Computed values

Crystal  Symmetry  System  Theory  DOS near E_F (about ±0.2 eV) [states/eV per atom]
tetragonal Ca5Ag4Zn  P4/mmm  (101) facet, 10.7 Å thin film  BEEF-vdW  0.699